{"formula": "the gas-phase dissociative ionization e⁻ + LaBr3 → LaBr2 + Br⁺ + 2 e⁻", "xc": "B2GP-PLYP-D3(BJ)//ωB97X-D3(BJ)", "remark": "not checked against measurements", "minimum energy thermochemically required for the reaction at 0 K [eV]": 16.30}
{"formula": "gas-phase dissociative electron attachment e⁻ + W(tBu)Cl5 → W(tBu)Cl4 + Cl⁻", "xc": "ωB97M-V//ωB97X-D3(BJ)", "remark": "not checked against measurements", "minimum energy thermochemically required for the reaction at 0 K [eV]": -1.88}
{"formula": "electron-induced loss of a singly charged oxygen cation from gas-phase CrO₂F₂ leaving neutral CrOF₂ and 2 free electrons", "xc": "B2GP-PLYP-D3(BJ)//ωB97X-D3(BJ)", "remark": "not checked against measurements; the double hybrid and the other functionals disagree; spin-contaminated", "minimum energy thermochemically required for the reaction at 0 K [eV]": 19.69}
{"formula": "the gas-phase ion-pair formation e⁻ + Ti(SiH3)(OMe)3 → Ti(OMe)3⁺ + SiH3⁻ + e⁻", "xc": "ωB97M-V//ωB97X-D3(BJ)", "remark": "not checked against measurements", "minimum energy thermochemically required for the reaction at 0 K [eV]": 7.29}
{"formula": "gas-phase negative ion production via e⁻ + (CF₃)₂C=CH₂ → (CF₃)₂CCH + H⁻", "case": "parent molecule: hexafluoroisobutene", "xc": "PBE0-D3(BJ)//ωB97X-D3(BJ)", "remark": "not checked against measurements", "minimum energy thermochemically required for the reaction at 0 K [eV]": 4.13}
{"formula": "dissociative ionization channel e⁻ + GaH₃(C₂H₄)(g) → GaH₃⁺(g, loosely bound fragments) + C₂H₄(g) + 2 e⁻", "xc": "CCSD(T)//ωB97X-D3(BJ)", "remark": "not checked against measurements", "minimum energy thermochemically required for the reaction at 0 K [eV]": 10.61}
{"formula": "reaction SiH₃SiH(g) + e⁻ → SiH⁺(g) + SiH₃⁻(g) + e⁻", "xc": "CCSD(T)//ωB97X-D3(BJ)", "remark": "not checked against measurements", "minimum energy thermochemically required for the reaction at 0 K [eV]": 9.16}
{"formula": "gas-phase electron-impact dissociative ionization e + PH(NH₂) → PH⁺ + NH₂ + 2e", "xc": "B2GP-PLYP-D3(BJ)//ωB97X-D3(BJ)", "remark": "not checked against measurements; a structure keeps a stray imaginary mode", "minimum energy thermochemically required for the reaction at 0 K [eV]": 13.30}